{"formula": "C10H24CoN2O16S2", "sg": "P-1", "xc": "r2SCAN+U+rVV10", "number of 2p electrons per carbon atom in filled states": 2.6, "DOS-weighted average of E − E_VBM over occupied C 2p states [eV]": -5.25, "number of 2p electrons per oxygen atom in filled states": 4.9, "DOS-weighted average of E − E_VBM over occupied O 2p states [eV]": -3.96, "number of 3p electrons per sulfur atom in filled states": 1.3, "DOS-weighted average of E − E_VBM over occupied S 3p states [eV]": -6.89}
{"formula": "C4H2CsN3O4", "sg": "P21/c", "xc": "r2SCAN+rVV10", "number of 2p electrons per nitrogen atom in filled states": 3.3, "DOS-weighted average of E − E_VBM over occupied N 2p states [eV]": -4.36, "number of 1s electrons per hydrogen atom in filled states": 0.5, "DOS-weighted average of E − E_VBM over occupied H 1s states [eV]": -8.46}
{"formula": "RbNdMnTe3", "sg": "Cmcm", "xc": "r2SCAN+rVV10", "CBM effective mass [m_e]": 1.70}
{"formula": "strontium yttrium niobate (Sr2YNbO6)", "sg": "P2_1/c", "xc": "r2SCAN meta-GGA", "hole effective mass along a [m_e]": 5.5, "hole effective mass perpendicular to the ab plane [m_e]": 6.7, "effective hole mass parallel to b [m_e]": 8.6}
{"formula": "Mn3O14P4Sr", "sg": "P2_1/c", "xc": "r2SCAN+U", "electron effective mass in a direction tilted 7 degrees from the a axis [m_e]": 0.47, "electron effective mass in a direction tilted 7 degrees from the perpendicular to the ab plane [m_e]": 0.50, "electron effective mass along [010] [m_e]": 0.52}
{"formula": "CoFeSe2", "sg": "P-4m2", "xc": "r2SCAN+rVV10 shifted to the HSE06 gap", "index of refraction at 589 nm for light polarized perpendicular to the c-axis": 4.87, "refractive index along the c axis at 589 nm": 3.41}
{"formula": "S2Sb5Se5", "sg": "C2/m", "xc": "r2SCAN+rVV10", "L* value": 75, "a* coordinate in CIELAB color space": 0.00, "CIELAB yellow-blue coordinate b*": -2, "C* value in CIELAB color space": 2}
{"formula": "K3PbPu3S8", "sg": "R-3m", "xc": "r2SCAN+rVV10", "magnetic moment [μB/atom]": 0.3}
{"formula": "AmFr3O6Sb2", "sg": "P-3m1", "xc": "r2SCAN meta-GGA", "magnetic moment [μB/atom]": 0.5}
{"formula": "BiK2LaTe4", "sg": "P2/m", "xc": "r2SCAN meta-GGA", "r²SCAN bandgap excluding SOC [eV]": 1.81}
{"formula": "CrPt6Ti", "sg": "P4/mmm", "xc": "r2SCAN meta-GGA", "heat of formation [eV atom⁻¹]": -0.6}
{"formula": "CSbSc4Sn", "sg": "Cmcm", "xc": "r2SCAN meta-GGA", "ε″ (interband, 0.5 eV)": 17, "ε″ (interband, 0.75 eV)": 16, "ε″ (interband, 1 eV)": 20, "ε″ (interband, 1.25 eV)": 15, "ε″ (interband, 1.5 eV)": 13, "ε″ (interband, 2 eV)": 16}
{"formula": "K3Sr2PtO6", "sg": "C2/m", "xc": "r2SCAN meta-GGA", "dNN(Pt–O) [angstrom]": 2.03, "dNN(Sr–O) [angstrom]": 2.47, "dNN(K–O) [angstrom]": 2.63}
{"formula": "Mg2Pt2Sc", "sg": "Pmmn", "xc": "r2SCAN meta-GGA", "ε″ (interband, 0.5 eV)": 100, "ε″ (interband, 0.75 eV)": 59, "ε″ (interband, 1 eV)": 28, "ε″ (interband, 1.25 eV)": 24, "ε″ (interband, 1.5 eV)": 21, "ε″ (interband, 2 eV)": 13}
{"formula": "GaHSe2", "sg": "Pna2_1", "xc": "r2SCAN meta-GGA", "distance to the convex hull [meV per atom]": 13, "cohesive energy Ec [eV atom⁻¹]": 2.99, "ρ [g/cc]": 4.20}
{"formula": "Cl18EuK2Nb6", "sg": "R-3", "xc": "r2SCAN meta-GGA", "dNN(Nb–Cl) [angstrom]": 2.46, "dNN(Eu–Cl) [angstrom]": 2.87, "dNN(K–Cl) [angstrom]": 3.34}